Computed values

Q: What does PET-OMAD-S+D3(BJ) (machine-learned potential) give for AuLiI4 in P21/c (+1.5% biaxial strain in the (001) plane, other dimensions held)?
A: The E(ε) − E(0) is 2.154 meV per atom and the mean in-plane normal stress in the tension-positive convention is 0.743 GPa.

Q: What does CHGNet 0.3.0 (machine-learned potential) give for orthorhombic Ni2Ge (+1.5% biaxial strain in the (010) plane)?
A: The E(ε) − E(0) is 1.473 meV per atom and the mean in-plane normal stress in the tension-positive convention is 1.381 GPa.

Q: What does PBE+D3 give for CdZnSeTe in P3m1 (+1.6% uniaxial strain along [11-20])?
A: The E(ε) − E(0) is 0.935 meV per atom and the axial stress under uniaxial loading (tensile positive) is 0.747 GPa.

Q: What does rigid-ion Morse (force field) give for Li2GeO3 in Cmc21 (+1% biaxial strain in the (010) plane)?
A: The E(ε) − E(0) is 0.745 meV per atom and the mean in-plane normal stress in the tension-positive convention is 1.091 GPa.